DFT results

MgTaVO6 [Cm] by rSCAN (remark: doubtful: the cell and its end members may not have kept one structure) → energy of mixing from MgV2O6 and MgTa2O6 in the C2/m structure 11.54 meV/atom